Cs2SnHgBr6 (R-3, rhombohedral) was studied in SCAN, where its mh* (harmonic average over directions) equals 0.449 mₑ.